DFT results

compound	case	theory	remark	result
SiMeCl3 adsorbed on Ru(0001), with a full layer of H in fcc hollows	molecular adsorption, coverage 0.99 nm⁻²	r²SCAN+rVV10	-	deformation energy of the surface 0.00 eV; deformation energy of the adsorbate 0.00 eV; adsorbate-surface interaction energy E_int at the adsorbed geometry -0.44 eV; nonlocal dispersion component of E_ads -0.35 eV
MoO2Cl2 adsorbed on bare θ-TaN(0001), ending in Ta	molecular adsorption, coverage 1.12 nm⁻²	r²SCAN+rVV10	partly dissociated, with a bond stretched by over 18%; the surface is metastable, as it has a lower form; at best metastable, as a reacted form is lower in r2SCAN+rVV10	deformation energy of the surface 0.57 eV; deformation energy of the adsorbate 6.40 eV; adsorbate-surface interaction energy E_int at the adsorbed geometry -14.07 eV; nonlocal dispersion component of E_ads -0.74 eV; zero-point vibrational energy difference upon adsorption 0.02 eV; highest harmonic vibrational frequency of the adsorbate 708 cm⁻¹
atomic H on the β-Si3N4(0001) surface carrying 6.0 OH and 6.0 NH per nm²	θ = 0.67 nm⁻²	r²SCAN+rVV10	the surface is metastable, as it has a lower form	deformation energy of the surface 0.00 eV; adsorbate-surface interaction energy E_int at the adsorbed geometry -0.12 eV; nonlocal dispersion component of E_ads -0.05 eV; zero-point vibrational energy difference upon adsorption 0.04 eV; highest harmonic vibrational frequency of the adsorbate 256 cm⁻¹
adsorption structure of AlCl3 on bare, non-hydroxylated m-ZrO2(001)	molecular adsorption, coverage 0.93 nm⁻²	r²SCAN+rVV10	the surface is metastable, as it has a lower form; at best metastable, as a reacted form is lower in r2SCAN+rVV10	deformation energy of the surface 1.99 eV; deformation energy of the adsorbate 2.50 eV; adsorbate-surface interaction energy E_int at the adsorbed geometry -8.15 eV; nonlocal dispersion component of E_ads -0.48 eV; zero-point vibrational energy difference upon adsorption 0.06 eV; highest harmonic vibrational frequency of the adsorbate 652 cm⁻¹
AsEt3 adsorbed on bare Cu(111)	coverage 0.67 per nm², intact	r²SCAN+rVV10	-	deformation energy of the surface 0.05 eV; deformation energy of the adsorbate 0.10 eV; adsorbate-surface interaction energy E_int at the adsorbed geometry -1.94 eV; nonlocal dispersion component of E_ads -0.65 eV
Ru(EtCp)2 adsorbed on bare Ir(111)	molecular adsorption, coverage 0.98 nm⁻²	r²SCAN+rVV10	partly dissociated, with a bond stretched by over 18%; at best metastable, as a reacted form is lower in r2SCAN+rVV10	deformation energy of the surface 0.10 eV; deformation energy of the adsorbate 2.05 eV; adsorbate-surface interaction energy E_int at the adsorbed geometry -3.52 eV; nonlocal dispersion component of E_ads -1.00 eV
GaCl3 on a free-standing MoS2 monolayer	molecular adsorption, coverage 0.72 nm⁻²	r²SCAN+rVV10	-	deformation energy of the surface 0.02 eV; deformation energy of the adsorbate 0.25 eV; adsorbate-surface interaction energy E_int at the adsorbed geometry -0.93 eV; nonlocal dispersion component of E_ads -0.37 eV; zero-point vibrational energy difference upon adsorption 0.02 eV; highest harmonic vibrational frequency of the adsorbate 428 cm⁻¹
SiH2(NMe2)2 adsorbed on amorphous Al2O3 with 7.2 OH per nm²	molecular adsorption, coverage 0.90 nm⁻²	r²SCAN+rVV10	one small patch, and a learned potential made the glass; the surface is metastable, as it has a lower form	deformation energy of the surface 0.70 eV; deformation energy of the adsorbate 0.32 eV; adsorbate-surface interaction energy E_int at the adsorbed geometry -2.39 eV; nonlocal dispersion component of E_ads -0.49 eV
P(OEt)3 adsorbed on α-cristobalite SiO2(101) with 4.9 single silanols per nm²	coverage 0.61 per nm², intact	r²SCAN+rVV10	-	deformation energy of the surface 0.23 eV; deformation energy of the adsorbate 0.16 eV; adsorbate-surface interaction energy E_int at the adsorbed geometry -1.43 eV; nonlocal dispersion component of E_ads -0.44 eV
SiMe4 adsorbed on hydroxylated hexagonal La2O3(0001), with 10.0 OH per nm²	molecular adsorption, coverage 0.83 nm⁻²	r²SCAN+rVV10	one of several forms of this termination; the surface is metastable, as it has a lower form	deformation energy of the surface 0.01 eV; deformation energy of the adsorbate 0.01 eV; adsorbate-surface interaction energy E_int at the adsorbed geometry -0.54 eV; nonlocal dispersion component of E_ads -0.34 eV
aniline adsorbed on bare monoclinic HfO2(001)	molecular adsorption, coverage 0.95 nm⁻²	r²SCAN+rVV10	the surface is metastable, as it has a lower form	deformation energy of the surface 0.26 eV; deformation energy of the adsorbate 0.09 eV; adsorbate-surface interaction energy E_int at the adsorbed geometry -2.01 eV; nonlocal dispersion component of E_ads -0.42 eV
N2O adsorbed on hydroxylated wurtzite ZnO(10-10), with 3.0 terminal OH, 3.0 bridging OH and 3.0 H2O per nm²	coverage 0.75 per nm², intact	r²SCAN+rVV10	-	deformation energy of the surface 0.01 eV; deformation energy of the adsorbate 0.00 eV; adsorbate-surface interaction energy E_int at the adsorbed geometry -0.38 eV; nonlocal dispersion component of E_ads -0.17 eV; zero-point vibrational energy difference upon adsorption 0.02 eV; highest harmonic vibrational frequency of the adsorbate 2345 cm⁻¹
BMe3 adsorbed on bare anatase TiO2(101)	molecular adsorption, coverage 0.86 nm⁻²	r²SCAN+rVV10	-	deformation energy of the surface 0.04 eV; deformation energy of the adsorbate 0.04 eV; adsorbate-surface interaction energy E_int at the adsorbed geometry -0.72 eV; nonlocal dispersion component of E_ads -0.33 eV
adsorbed MoCl5 on clean TiN(100)	molecular adsorption, coverage 0.86 nm⁻²	r²SCAN+rVV10	-	deformation energy of the surface 1.16 eV; deformation energy of the adsorbate 2.03 eV; adsorbate-surface interaction energy E_int at the adsorbed geometry -9.76 eV; nonlocal dispersion component of E_ads -0.75 eV; zero-point vibrational energy difference upon adsorption 0.04 eV; highest harmonic vibrational frequency of the adsorbate 359 cm⁻¹
SiMe2(NMe2)2 adsorbed on bare Mo(110)	molecular adsorption, coverage 0.89 nm⁻²	r²SCAN+rVV10	at best metastable, as a reacted form is lower in r2SCAN+rVV10	deformation energy of the surface 0.20 eV; deformation energy of the adsorbate 0.78 eV; adsorbate-surface interaction energy E_int at the adsorbed geometry -2.78 eV; nonlocal dispersion component of E_ads -0.94 eV
XeF2 adsorbed on Ge(100)-(2×1), with one H on each dimer atom	coverage 0.78 per nm², intact	r²SCAN+rVV10	at best metastable, as a reacted form is lower in r2SCAN+rVV10	deformation energy of the surface 0.05 eV; deformation energy of the adsorbate 0.01 eV; adsorbate-surface interaction energy E_int at the adsorbed geometry -0.34 eV; nonlocal dispersion component of E_ads -0.25 eV; zero-point vibrational energy difference upon adsorption 0.01 eV; highest harmonic vibrational frequency of the adsorbate 527 cm⁻¹
HCOOH adsorbed on bare RuAl(110)	coverage 1.00 per nm², intact	r²SCAN+rVV10	at best metastable, as a reacted form is lower in r2SCAN+rVV10	deformation energy of the surface 0.20 eV; deformation energy of the adsorbate 2.38 eV; adsorbate-surface interaction energy E_int at the adsorbed geometry -3.63 eV; nonlocal dispersion component of E_ads -0.29 eV; zero-point vibrational energy difference upon adsorption 0.02 eV; highest harmonic vibrational frequency of the adsorbate 3686 cm⁻¹
F(ads) on bare p(2×2) Si(100) with buckled Si–Si dimers	θ = 0.85 nm⁻²	r²SCAN+rVV10	-	deformation energy of the surface 0.39 eV; adsorbate-surface interaction energy E_int at the adsorbed geometry -6.06 eV; nonlocal dispersion component of E_ads -0.04 eV; zero-point vibrational energy difference upon adsorption 0.06 eV; highest harmonic vibrational frequency of the adsorbate 845 cm⁻¹
Sn(NMe2)4 adsorbed on bare β-Ga2O3(010)	molecular adsorption, coverage 0.73 nm⁻²	r²SCAN+rVV10	partly dissociated, with a bond stretched by over 18%; the surface is metastable, as it has a lower form	deformation energy of the surface 1.90 eV; deformation energy of the adsorbate 3.14 eV; adsorbate-surface interaction energy E_int at the adsorbed geometry -9.94 eV; nonlocal dispersion component of E_ads -1.07 eV
HfF4 adsorbed on Co(0001) precovered with 1 ML H in fcc hollows	molecular adsorption, coverage 1.19 nm⁻²	r²SCAN+rVV10	-	deformation energy of the surface 0.01 eV; deformation energy of the adsorbate 0.06 eV; adsorbate-surface interaction energy E_int at the adsorbed geometry -0.49 eV; nonlocal dispersion component of E_ads -0.28 eV; zero-point vibrational energy difference upon adsorption 0.01 eV; highest harmonic vibrational frequency of the adsorbate 676 cm⁻¹
PH3 adsorbate on (2×1)-reconstructed diamond(100) terminated by one H per surface dimer atom	molecular adsorption, coverage 0.99 nm⁻²	r²SCAN+rVV10	-	deformation energy of the surface 0.00 eV; deformation energy of the adsorbate 0.00 eV; adsorbate-surface interaction energy E_int at the adsorbed geometry -0.17 eV; nonlocal dispersion component of E_ads -0.12 eV; zero-point vibrational energy difference upon adsorption 0.03 eV; highest harmonic vibrational frequency of the adsorbate 2398 cm⁻¹
H2S + bare WC(0001) (W-terminated) system	molecular adsorption, coverage 1.14 nm⁻²	r²SCAN+rVV10	at best metastable, as a reacted form is lower in r2SCAN+rVV10	deformation energy of the surface 0.08 eV; deformation energy of the adsorbate 0.03 eV; adsorbate-surface interaction energy E_int at the adsorbed geometry -1.39 eV; nonlocal dispersion component of E_ads -0.26 eV; zero-point vibrational energy difference upon adsorption 0.10 eV; highest harmonic vibrational frequency of the adsorbate 2388 cm⁻¹
SF6 adsorbed on W(110), with half a layer of O in threefold hollows (2×1)	coverage 0.88 per nm², intact	r²SCAN+rVV10	at best metastable, as a reacted form is lower in r2SCAN+rVV10	deformation energy of the surface 0.00 eV; deformation energy of the adsorbate 0.00 eV; adsorbate-surface interaction energy E_int at the adsorbed geometry -0.32 eV; nonlocal dispersion component of E_ads -0.26 eV
SiHCl3/NiSi(010) adsorption system, bare substrate, Pnma axes with b < a and b < c	molecular adsorption, coverage 0.89 nm⁻²	r²SCAN+rVV10	the thin slab distorts; the surface is metastable, as it has a lower form; at best metastable, as a reacted form is lower in r2SCAN+rVV10	deformation energy of the surface 0.28 eV; deformation energy of the adsorbate 4.13 eV; adsorbate-surface interaction energy E_int at the adsorbed geometry -5.89 eV; nonlocal dispersion component of E_ads -0.47 eV; zero-point vibrational energy difference upon adsorption -0.03 eV; highest harmonic vibrational frequency of the adsorbate 1196 cm⁻¹
BCl3 adsorption on clean Ia-3 In2O3(111)	molecular adsorption, coverage 0.56 nm⁻²	r²SCAN+rVV10	at best metastable, as a reacted form is lower in r2SCAN+rVV10	deformation energy of the surface 0.68 eV; deformation energy of the adsorbate 2.30 eV; adsorbate-surface interaction energy E_int at the adsorbed geometry -5.56 eV; nonlocal dispersion component of E_ads -0.40 eV; zero-point vibrational energy difference upon adsorption 0.03 eV; highest harmonic vibrational frequency of the adsorbate 1050 cm⁻¹
NO on a single free h-BN sheet	molecular adsorption, coverage 0.74 nm⁻²	r²SCAN+rVV10	-	deformation energy of the surface 0.00 eV; deformation energy of the adsorbate 0.00 eV; adsorbate-surface interaction energy E_int at the adsorbed geometry -0.15 eV; nonlocal dispersion component of E_ads -0.08 eV; zero-point vibrational energy difference upon adsorption 0.02 eV; highest harmonic vibrational frequency of the adsorbate 1924 cm⁻¹
atomic O adsorbed on bare tetragonal SrTiO3(001), SrO-ended	θ = 0.83 nm⁻²	r²SCAN+rVV10	the real surface's reconstruction is left out	deformation energy of the surface 0.55 eV; adsorbate-surface interaction energy E_int at the adsorbed geometry -3.54 eV; nonlocal dispersion component of E_ads -0.06 eV; zero-point vibrational energy difference upon adsorption 0.07 eV; highest harmonic vibrational frequency of the adsorbate 855 cm⁻¹
adsorbed SiH3(NiPr2) on the clean p(2×2)-reconstructed Si0.5Ge0.5(100) surface with buckled dimers	molecular adsorption, coverage 0.82 nm⁻²	r²SCAN+rVV10	one random arrangement of the alloy	deformation energy of the surface 0.11 eV; deformation energy of the adsorbate 0.25 eV; adsorbate-surface interaction energy E_int at the adsorbed geometry -1.48 eV; nonlocal dispersion component of E_ads -0.44 eV
HexSH adsorbed on amorphous Si2N2O with 1.7 NH2, 3.4 OH and 3.4 NH per nm²	molecular adsorption, coverage 0.85 nm⁻²	r²SCAN+rVV10	one small patch, and a learned potential made the glass; the surface is metastable, as it has a lower form	deformation energy of the surface 0.12 eV; deformation energy of the adsorbate 0.04 eV; adsorbate-surface interaction energy E_int at the adsorbed geometry -0.92 eV; nonlocal dispersion component of E_ads -0.45 eV
CO/Ni(111), clean surface	molecular adsorption, coverage 1.20 nm⁻²	r²SCAN+rVV10	-	deformation energy of the surface 0.05 eV; deformation energy of the adsorbate 0.14 eV; adsorbate-surface interaction energy E_int at the adsorbed geometry -2.22 eV; nonlocal dispersion component of E_ads -0.16 eV; zero-point vibrational energy difference upon adsorption 0.05 eV; highest harmonic vibrational frequency of the adsorbate 1812 cm⁻¹
AlMeCl2 adsorbed on bare C54-TiSi2(001)	coverage 0.64 per nm², intact	r²SCAN+rVV10	the thin slab distorts; the surface is metastable, as it has a lower form; at best metastable, as a reacted form is lower in r2SCAN+rVV10	deformation energy of the surface 0.26 eV; deformation energy of the adsorbate 1.16 eV; adsorbate-surface interaction energy E_int at the adsorbed geometry -4.03 eV; nonlocal dispersion component of E_ads -0.39 eV